First-principles data

According to r²SCAN+SOC, Al2 Mg2 N4 Sr1 (space group Cm) has a VB spin splitting of 3 meV and a spin splitting of the conduction band of 0.00 meV.
According to r²SCAN+SOC, Au1 Cu2 P1 S4 (space group I-42m) has a VB spin splitting of 48 meV, a spin splitting of the conduction band of 2 meV and a CB spin-splitting coefficient α of 0.21 eV Å.